{"formula": "cubic Ba₂AlNbO₆", "sg": "Fm-3m, #225", "xc": "DSH", "calculated E_g [eV]": 5.4}
{"formula": "GaVO4", "sg": "Fd-3m", "xc": "PBEsol", "remark": "without LO-TO splitting", "top zone-centre optical mode [cm-1]": 973}
{"formula": "monoclinic InGa₅Se₅S", "sg": "Cm, #8", "case": "at a pressure of 2 GPa", "xc": "r²SCAN+D3(BJ)", "atomic volume [Å³/atom]": 23}
{"formula": "orthorhombic Sc₃InN₄", "sg": "Cmmm, #65", "xc": "HSE03", "calculated E_g [eV]": 1.6}
{"formula": "TaPt2", "sg": "Immm", "case": "+3.6% shear strain between [100] and [010]", "xc": "TPSS", "average DOS within approximately ±0.2 eV of the Fermi level [states/eV per atom]": 0.523, "mean magnitude of the group velocity on the Fermi surface [10⁵ m/s]": 6.063}
{"formula": "tetragonal GeSi₇", "sg": "P-4m2, #115", "xc": "GFN1-xTB (tight binding)", "calculated E_g [eV]": 0.4}
{"formula": "MoCo3", "sg": "I4/mmm", "xc": "PBEsol", "remark": "without LO-TO splitting", "top zone-centre optical mode [cm-1]": 252}
{"formula": "trigonal AlBPSb", "sg": "P3m1, #156", "case": "+2% biaxial strain in (0001), no Poisson relaxation", "xc": "HSE06", "calculated E_g [eV]": 1.3}
{"formula": "triclinic TaTiW₈", "sg": "P-1, #2", "xc": "r²SCAN+SOC", "atomic volume [Å³/atom]": 16}
{"formula": "tetragonal Ta₄RhAu₃", "sg": "I4/mmm, #139", "xc": "SCAN", "remark": "doubtful: it includes the strain energy of another functional's geometry", "formation enthalpy [eV per atom]": -0.3}
{"formula": "tetragonal Hf₂GeAs₃", "sg": "P-4m2, #115", "xc": "PBEsol", "average DOS within approximately ±0.2 eV of the Fermi level [states/eV per atom]": 0.319, "intraband plasma frequency ω_p (isotropic average) [eV]": 4.119, "basal-plane Drude plasma energy ħω_p [eV]": 4.760, "unscreened plasma frequency along c [eV]": 2.359, "directionally averaged resistivity–mean free path product [10⁻¹⁶ Ω m²]": 19.05, "ρλ figure of merit for basal-plane transport [10⁻¹⁶ Ω m²]": 15.24}
{"formula": "monoclinic MgCdZn₂Te₄", "sg": "Cm, #8", "xc": "r2SCAN", "electron effective mass [m_e]": 0.13}
{"formula": "orthorhombic Rb₂Au₂Se₃S", "sg": "Amm2, #38", "xc": "PBEsol", "formation enthalpy [eV per atom]": -0.6}
{"formula": "trigonal GaAlBP₃", "sg": "P3m1, #156", "case": "at a pressure of 8 GPa", "xc": "LDA", "calculated E_g [eV]": 0.4}
{"formula": "InHAt2", "sg": "P63/mmc", "xc": "rVV10", "average DOS within approximately ±0.2 eV of the Fermi level [states/eV per atom]": 0.671}
{"formula": "monoclinic SnPtS₃Se", "sg": "Cm, #8", "case": "[001] axis strained uniaxially by +2%", "xc": "r²SCAN+D3(BJ)", "atomic volume [Å³/atom]": 22}
{"formula": "orthorhombic Ti₂AgAu₅", "sg": "Cmmm, #65", "xc": "PBEsol", "formation enthalpy [eV per atom]": -0.3}
{"formula": "tetragonal Cd₅Se₄Te", "sg": "I4/mmm, #139", "xc": "PBEsol", "formation enthalpy [eV per atom]": -0.4}
{"formula": "cubic CdMgPtSb", "sg": "F-43m, #216", "xc": "LDA", "atomic volume [Å³/atom]": 19}
{"formula": "CdV2O6", "sg": "Amm2", "xc": "HSE06", "calculated E_g [eV]": 3.4}
{"formula": "orthorhombic TiTaRe₂", "sg": "Pmmm, #47", "xc": "PBEsol+DMFT", "calculated E_g [eV]": 0.0}
{"formula": "tetragonal Zr₂RhNiCu₂Al₂", "sg": "P-4m2, #115", "xc": "PBEsol", "average DOS within approximately ±0.2 eV of the Fermi level [states/eV per atom]": 0.622}
{"formula": "tetragonal Sc₂RuIr", "sg": "P4/mmm, #123", "xc": "r2SCAN", "average DOS within approximately ±0.2 eV of the Fermi level [states/eV per atom]": 0.384, "mean magnitude of the group velocity on the Fermi surface [10⁵ m/s]": 6.921, "arithmetic mean of the Voigt and Reuss shear moduli [GPa]": 75.75, "polycrystalline Young's modulus (Hill) [GPa]": 197.4, "elastic tensor component C11 [GPa]": 284.1, "elastic tensor component C12 [GPa]": 109.4}
{"formula": "Li3N", "sg": "Pm-3m", "case": "+2% uniaxial strain along [001]", "xc": "WC", "strain energy [meV per atom]": 1.911, "σ_uniaxial (tensile > 0) [GPa]": 2.041}
{"formula": "GeSiC2", "sg": "P-4m2", "case": "at 8 GPa", "xc": "GFN1-xTB (tight binding)", "atomic volume [Å³/atom]": 11}
{"formula": "tetragonal Ba₂Al₄Si₃Sn", "sg": "P-4m2, #115", "xc": "PET-MAD-S 1.6 (machine-learned potential)", "atomic volume [Å³/atom]": 23}
{"formula": "γ-TeO₂", "case": "+3% shear deformation between [010] and [001]", "xc": "r2SCAN", "strain energy [meV per atom]": 2.071, "shear stress component [GPa]": 1.390}
{"formula": "trigonal Cs₃F₂Cl", "sg": "P-3m1, #164", "xc": "PBEsol", "formation enthalpy [eV per atom]": -2.4}
{"formula": "rhombohedral HgZn₄STe₄", "sg": "R3m, #160", "case": "[1-100] axis strained uniaxially by -0.5%", "xc": "PBEsol", "wavenumber of the lowest-lying optical phonon at the Brillouin zone centre (negative if imaginary) [cm-1]": 19.42}
{"formula": "cubic Li₂AuBr", "sg": "Fm-3m, #225", "xc": "r2SCAN", "atomic volume [Å³/atom]": 20}
{"formula": "monoclinic EuCu₂Sn₂", "sg": "C2/m, #12", "case": "lattice fixed to that of CaCu₂Sn₂", "xc": "PBEsol", "remark": "doubtful", "average DOS within approximately ±0.2 eV of the Fermi level [states/eV per atom]": 1.372}
{"formula": "Cd4S3Te", "sg": "Cmmm", "xc": "LDA", "atomic volume [Å³/atom]": 21}